## gas-phase reaction Ru(allyl)2(CO)2 → Ru(allyl)2(CO) + CO
a collision-limit estimate on PBE0-D3(BJ) results
remark: not checked against measurements
upper-limit estimate of log10(k∞ / s⁻¹) at T = 200 °C: -0.2
upper-limit estimate of log10(k∞ / s⁻¹) at T = 300 °C: 3.0
upper-limit estimate of log10(k∞ / s⁻¹) at T = 400 °C: 5.3

## MoO2 on Mo(111)
RPBE//rev-vdW-DF2 results
remark: the same calculation in rev-vdW-DF2 missed its lab check on binding energies
adsorption Gibbs free energy ΔG_ads(T, p) at T = 200 °C and p = 10 Pa, harmonic approximation: -4.47 eV
adsorption Gibbs free energy ΔG_ads(T, p) at T = 300 °C and p = 10 Pa, harmonic approximation: -4.18 eV
adsorption Gibbs free energy ΔG_ads(T, p) at T = 400 °C and p = 10 Pa, harmonic approximation: -3.89 eV